DFT results

When B3As2Sb (space group Imm2) ((010) in-plane biaxial strain of +1.2%) is calculated with PET-OMat-S (machine-learned potential), the strain-induced change in total energy is 3.949 meV per atom and the average of the two in-plane principal stresses (tension taken as positive) is 3.318 GPa.